compound; case; theory; remark; result
gaseous RuCpH; name: (cyclopentadienyl)hydridoruthenium; binary-encounter-Bethe (BEB) theory on G0W0 levels//ωB97X-D3(BJ); not checked against measurements; "ionization rate constant Kiz for Maxwellian electrons at Te = 2 eV 1.5e-15 m³/s; ionization rate constant Kiz for Maxwellian electrons at Te = 3 eV 8.3e-15 m³/s; ionization rate constant Kiz for Maxwellian electrons at Te = 5 eV 4e-14 m³/s; ionization rate constant Kiz for Maxwellian electrons at Te = 10 eV 1.6e-13 m³/s"
aqueous-phase Sn–O bond scission in the SnO₂ cluster model Sn(OH)₃-OSn(OH)₃ by CH3COOH; 3 further explicit waters, etchant at 1 mol/L, a path on which the metal first binds the new group; ωB97M-V/C-PCM//B3LYP-D4; "this method missed its lab check; the metal has fewer neighbors than in many solids, so may react far more easily than its film; the metal may hold too few waters; ωB97M-V's barriers on metals are below measured ones; forms with a further bridge, which can be much lower, were left out"; "Gibbs energy of activation at 25 °C taken as the largest increase from the reactants or any preceding minimum on or off the reaction path 56.1 kJ mol⁻¹; log10 of the pseudo-first-order Eyring rate constant per bond in s⁻¹ at 25 °C and 1 mol/L etchant 3.0"
reactant complex of the gas-phase reaction HfCpCl3 + Si(OH)3(Si(OH)3) → Hf(Si(OH)3)Cl3 + Si(OH)3(cyclo[CHCHCHCHCH]); "singlet; second reactant: a molecular model of an oxygen vacancy, which is an Si-Si bond; surface modeled: silica"; r2SCAN-D4//ωB97X-D3(BJ); not checked against measurements; enthalpy minus the summed enthalpies of the isolated reactants, all at 298 K -93.8 kJ mol⁻¹
MgF2(110); ligand transfer F* + HCOOH → HCOO* + HF, which hands HCOO to a top Mg atom (originally bonded to 5 F), 1.58 nm² cell; transition-state theory on HSE06-D3(BJ)//r2SCAN+rVV10; "r2SCAN+rVV10 missed its lab check on barriers; a lower path may exist"; "log10 of the reaction rate per free site (s⁻¹) from the gas at 1 Torr and 350 °C 1.9; log10 k (k in s⁻¹) at 150 °C, starting from the adsorbed state -2.7; log10 k (k in s⁻¹) at 250 °C, starting from the adsorbed state 0.2; log10 k (k in s⁻¹) at 350 °C, starting from the adsorbed state 2.2"